DFT results

compound; symmetry; case; theory; remark; result
C; Fd-3m; (H_i + B_C) complex, charge state 0, C1 symmetry, close to Cs; PBEsol at r2SCAN's lattice; -; "H–C bond length at the defect 1.204 Å; B–H bond length at the defect 1.199 Å"
loss of one O atom from adsorbed OBO to the Ru(10-15) surface, leaving BO* and O*; -; -; rev-vdW-DF2; this method missed its lab check; activation energy from the adsorbed reactant 1.10 eV